non-SCC DFTB (tight binding) run on 3C-carborundum in F-43m, ε_biax = -2% in the (001) plane finished: energy relative to the unstrained cell = 12.45 meV/atom, mean in-plane stress, positive in tension = -9.843 GPa
PBE+D3(BJ) run on vanadium molybdenum oxide (V2Mo2O11) in R-3m, [0001] axis strained by -1.5%, remaining dimensions unchanged finished: energy relative to the unstrained cell = 0.479 meV/atom, uniaxial stress, positive in tension = -0.747 GPa